| formula | space group | theory | result |
|---|---|---|---|
| HfZrAu6 | Pmm2 | r²SCAN | Fermi-level density of states g(EF) in the presence of SOC 0.44 per eV per atom |
| CaBiMn2O6 | Pmn21 | r2SCAN+U | Fermi-level density of states g(EF) in the presence of SOC 0.16 per eV per atom |
| orthorhombic Ca3Mg4Pt4 | Immm, no. 71 | r²SCAN | Fermi-level density of states g(EF) in the presence of SOC 0.33 per eV per atom; cohesive energy with SOC 3.86 eV/atom |
| tetragonal LaNiAuSn2 | P4/nmm, no. 129 | r²SCAN | Fermi-level density of states g(EF) in the presence of SOC 0.38 per eV per atom |
| tetragonal YFeIrSi2 | I-4m2, no. 119 | r²SCAN | Fermi-level density of states g(EF) in the presence of SOC 0.48 per eV per atom; cohesive energy with SOC 5.73 eV/atom |
| orthorhombic La3Ir3Ga8 | Immm, no. 71 | r²SCAN | Fermi-level density of states g(EF) in the presence of SOC 0.53 per eV per atom |
| orthorhombic SrInBi | Pnma, no. 62 | r2SCAN+rVV10 | Fermi-level density of states g(EF) in the presence of SOC 0.15 per eV per atom |
| trigonal Tl3Cu2PdF9 | P-3m1, no. 164 | r²SCAN | Fermi-level density of states g(EF) in the presence of SOC 0.19 per eV per atom |